Calculations on Ca2MgSbAs (space group Cmc21) with PBEsol (remark: without LO-TO splitting) yield a top zone-centre optical mode of 293 cm-1.

With PBEsol, we obtain for CsSbCl6 (space group R-3) (under biaxial strain of +1.2% in the (0001) plane) (remark: without LO-TO splitting) a top zone-centre optical mode of 318 cm-1.

With r2SCAN, we obtain for In2AlGaAs2Sb2 (space group Pm) (on the lattice of In2AlGaP2Sb2) (remark: without LO-TO splitting) a top zone-centre optical mode of 352 cm-1.

With r2SCAN+D4, we obtain for LiCa2AgF6 (space group R3) (remark: without LO-TO splitting) a top zone-centre optical mode of 427 cm-1.

With r2SCAN, we obtain for Sr5Sb2OTe (space group P4/mmm) (remark: without LO-TO splitting) a top zone-centre optical mode of 318 cm-1.

With PBEsol, we obtain for Pd2Ni2GeSi (space group P4mm) (remark: without LO-TO splitting) a top zone-centre optical mode of 415 cm-1.

With LDA, we obtain for FeSi2 (space group P4/mmm) ((001) plane strained biaxially by -2.4%, remaining dimensions unchanged) (remark: without LO-TO splitting) a top zone-centre optical mode of 583 cm-1.

With PET-OMat-S+D3(BJ) (machine-learned potential), we obtain for Sb2Se2Te (space group R3m) ([0001] axis strained uniaxially by -1%) (remark: without LO-TO splitting) a top zone-centre optical mode of 189 cm-1.